Calculated properties

AlB₃P₄ (Imm2) | PBE+D3(BJ) | volume per atom: 16.8 Å³ per atom
Ge₆Hf₄Ni₇ (Im3̄m), +1.5% biaxial strain in the (001) plane | DFT-r2SCAN | volume per atom: 14.4 Å³ per atom
AgMo₅ (P2/m), +1% uniaxial strain along [001] | EAM (force field) | volume per atom: 16.2 Å³ per atom
Mo₂SeTe₇W₂ (Pm) | PBE+D3(BJ) | volume per atom: 24.0 Å³ per atom